Simulation summary

| Formula | System | Functional | Remark | Fermi level, counted upwards from the conduction band minimum, at which the ion takes two electrons and parts into a neutral O vacancy and a distant ion (charge +1) [eV] |
|---|---|---|---|---|
| O-site F dopant in a-InGaZnO$_4$ | oxygen site, original nearest neighbors: Ga 1.83 Å, Zn 1.93 Å, Zn 1.96 Å | DD-PBE0 | a learned potential made the glass; not checked against measurements; one site in one model; includes a lasting rearrangement of the glass | 0.36 |